Simulation summary

At the r²SCAN+rVV10 level, polar orthorhombic (Pca21) Hf0.5Zr0.5O2 with Se on 6.25% of the anion sites (zero external stress, random alloy modelled by one Hf16Zr16O60Se4 SQS) (remark: not checked against measurements) shows a one third of the trace of the optical dielectric tensor of 5.53. At the HSE06 level, m-phase Hf0.5Zr0.5O2 (P21/c) containing yttrium at 6.25% and phosphorus at 6.25% of all cations (zero external stress, random alloy modelled by one Hf14Zr14Y2P2O64 SQS) (remark: not checked against measurements) shows a one third of the trace of the optical dielectric tensor of 4.20. At the LDA level, P21/c monoclinic Hf0.5Zr0.5O2 with cation-site Ga (3.12%) and anion-site F (1.56%) (zero external stress, random alloy modelled by one Zr16Hf15GaO63F SQS) (remark: not checked against measurements) shows a one third of the trace of the optical dielectric tensor of 5.09. According to PBEsol, charge-compensated Tm-doped tetragonal Hf0.5Zr0.5O2 (P42/nmc) with Tm on 12.5% of cation sites and vacancies on 3.12% of O sites (zero external stress, random alloy modelled by one Hf14Zr14Tm4O62 SQS) (remark: not checked against measurements; the tetragonal cell is distorted, and is tetragonal only on average) has a one third of the trace of the optical dielectric tensor of 5.24. At the PBEsol level, polar Pca2₁ HfO2 with cation-site Y and anion-site H fractions of 6.25% and 3.12% respectively (zero external stress, random alloy modelled by one Hf30Y2O62H2 SQS) (remark: not checked against measurements) shows a one third of the trace of the optical dielectric tensor of 5.11. According to r²SCAN+rVV10, m-phase ZrO2 (P21/c) containing lanthanum at 9.38% and vanadium at 9.38% of all cations (zero external stress, random alloy modelled by one Zr26La3V3O64 SQS) (remark: not checked against measurements) has a one third of the trace of the optical dielectric tensor of 5.11. At the HSE06 level, m-phase HfO2 (P21/c) containing scandium at 6.25% and vanadium at 6.25% of all cations (zero external stress, random alloy modelled by one Hf28Sc2V2O64 SQS) (remark: not checked against measurements) shows a one third of the trace of the optical dielectric tensor of 4.40. At the PBEsol level, barium and molybdenum co-doped tetragonal-phase HfO2 (P42/nmc), at 3.12% and 3.12% of cation sites, respectively (zero external stress, random alloy modelled by one Hf30BaMoO64 SQS) (remark: not checked against measurements; the tetragonal cell is distorted, and is tetragonal only on average) shows a one third of the trace of the optical dielectric tensor of 5.20. According to HSE06, monoclinic P21/c HfO2 with 6.25% cation-site Tb doping and 1.56% of O sites vacant for charge compensation (zero external stress, random alloy modelled by one Hf30Tb2O63 SQS) (remark: not checked against measurements) has a one third of the trace of the optical dielectric tensor of 4.21. According to HSE06, m-phase HfO2 (P21/c) containing lanthanum at 3.12% and phosphorus at 3.12% of all cations (zero external stress, random alloy modelled by one Hf30LaPO64 SQS) (remark: not checked against measurements) has a one third of the trace of the optical dielectric tensor of 4.17. At the LDA level, monoclinic (P21/c) ZrO2 with Zn on 6.25% of the cation sites and W on 6.25% of the cation sites (stress-free, one quasi-random Zr28Zn2W2O64 cell) (remark: not checked against measurements) shows a one third of the trace of the optical dielectric tensor of 5.46. At the r2SCAN level, layer-ordered lanthanum-substituted HfO2 in the polar oIII phase (Pca2_1, 12.5 cat.% dopant filling consecutive cation planes in turn normal to a, compensated by V_O on 3.12% of the O sublattice) (Hf28La4O62 periodic cell, no epitaxial constraint, relaxed lattice) (remark: not checked against measurements) shows a one third of the trace of the optical dielectric tensor of 4.64. According to r2SCAN, HfO2:(La,W) in the polar Pca2₁ phase, on 6.25% and 3.12% of cation sites respectively (zero external stress, random alloy modelled by one Hf29La2WO64 SQS) (remark: not checked against measurements) has a one third of the trace of the optical dielectric tensor of 4.77. According to LDA, tetragonal (P42/nmc) Hf0.5Zr0.5O2 with Ca on 3.12% of the cation sites and W on 3.12% of the cation sites (stress-free, one quasi-random Hf15Zr15CaWO64 cell) (remark: not checked against measurements) has a one third of the trace of the optical dielectric tensor of 5.41. According to PBEsol, charge-compensated Mg-doped tetragonal HfO2 (P42/nmc) with Mg on 6.25% of cation sites and vacancies on 3.12% of O sites (in-plane lattice fixed to the polar phase's (111) plane at -2% biaxial strain, most stable orientation of this phase, one Hf30Mg2O62 special quasirandom structure) (remark: not checked against measurements; the tetragonal cell is distorted, and is tetragonal only on average) has a one third of the trace of the optical dielectric tensor of 4.87. At the LDA level, m-phase ZrO2 (P21/c) containing yttrium at 6.25% and tungsten at 3.12% of all cations (zero external stress, random alloy modelled by one Zr29Y2WO64 SQS) (remark: not checked against measurements) shows a one third of the trace of the optical dielectric tensor of 5.33. According to r²SCAN+rVV10, HfO2 in the monoclinic P21/c phase, anion-doped with Se on 3.12% of anion sites (Hf32O62Se2 periodic cell, no epitaxial constraint, relaxed lattice) (remark: not checked against measurements) has a one third of the trace of the optical dielectric tensor of 4.87. According to r²SCAN+rVV10, polar orthorhombic (Pca21) ZrO2 with Ba on 3.12% of the cation sites and W on 3.12% of the cation sites (stress-free, one quasi-random Zr30BaWO64 cell) (remark: not checked against measurements) has a one third of the trace of the optical dielectric tensor of 5.10. According to LDA, tetragonal (P42/nmc) HfO2 with N on 1.56% of the anion sites and H on 1.56% of the anion sites (stress-free, Hf32O62NH cell) (remark: not checked against measurements) has a one third of the trace of the optical dielectric tensor of 5.31. At the r2SCAN level, HfO2 in the tetragonal P42/nmc phase with 6.25% tin substitution on the cation sublattice (in-plane lattice fixed to the polar phase's (001) plane at 0% biaxial strain, most stable orientation of this phase, one Hf30Sn2O64 special quasirandom structure) (remark: not checked against measurements; the tetragonal cell is distorted, and is tetragonal only on average) shows a one third of the trace of the optical dielectric tensor of 4.66. At the PBEsol level, strontium and niobium co-doped tetragonal-phase HfO2 (P42/nmc), at 3.12% and 6.25% of cation sites, respectively (zero external stress, random alloy modelled by one Hf29Nb2SrO64 SQS) (remark: not checked against measurements; the tetragonal cell is distorted, and is tetragonal only on average) shows a one third of the trace of the optical dielectric tensor of 5.27.